Compound	Symmetry	System	Theory	Remark	Result
(101̄0)-oriented ScZrN₂ surface	No. 166	9.2 Å slab	PET-OMAD-S (machine-learned potential)	-	surface formation energy 3.13 J m-2
(101̄1)-oriented Mo₃N₂ surface	No. 167	6.2 Å slab	HSE06 hybrid DFT	-	WF 4.05 eV
Ag4BiSb	F-43m	neutral Ag vacancy, 24-atom cell	r2SCAN meta-GGA	-	DOS near EF (about ±0.4 eV) 0.388 states/eV per atom
Ni₇B₃	No. 186	neutral interstitial carbon, Ni-rich environment, 40 atoms per supercell	r2SCAN meta-GGA	-	E_f 2.29 eV
Rb₂AcOsO₆	No. 225	barium-on-rubidium substitution, 1/8 substitution	r²SCAN+SOC	-	substitution energy -2.93 eV
NbWGe₂Si₂	No. 12	-	SevenNet-l3i5 (machine-learned potential)	without LO-TO splitting	ω_max(Γ) 386 cm⁻¹
Co3Cu4	R3m	(11-20) surface, 6.2 Å film	MACE-MPA-0 (machine-learned potential)	-	surface formation energy 1.89 J m-2
AsNbO4	P21	neutral As vacancy, 24-atom cell	TASK	-	calculated max. energy gap near EF 2.279 eV; calculated energy of the lowest unoccupied state relative to the highest occupied state 1.220 eV
ThCr2Si2-type SrRh₂As₂	-	antimony-on-arsenic substitution, 1/10 substitution	r²SCAN+rVV10	-	substitution energy 0.53 eV
(110)-oriented HfTiSe₄ surface	No. 74	7.7 Å slab	GAM	-	electron affinity (EA) 5.12 eV
Zn₂SiO₄ (zinc silicate)	No. 122	copper-on-silicon substitution, 1/4 substitution	r2SCAN meta-GGA	-	net magnetic moment of the simulation cell (spin only) 3 μ_B; maximum spin magnetic moment on a single atom 1.025 μ_B
CaNi2Ga	P63/mmc	-	DFT-LDA	doubtful: it includes the strain energy of another functional's geometry	formation energy -0.36 eV/atom